DFT results

Formula; Symmetry; System; Functional; Remark; Solution energy without ZPE correction [eV]; Zero-point-corrected dissolution energy (zero-point term from r²SCAN) [eV]
WSi2; I4/mmm; interstitial F, most stable site, F taken from HF with release of H2; r2SCAN+rVV10 on rescaled r2SCAN geometries; not checked against measurements; 5.63; 5.59
Al3Ni2; No. 164; bound F–vacancy pair, with the vacancy on the Ni site,, fluorine absorbed from gaseous F2 at a site bordered by 2 Al, counting the cost of creating the vacancy by moving one Ni to its elemental phase; r2SCAN+rVV10 on rescaled r2SCAN geometries; not checked against measurements; -1.58; -1.56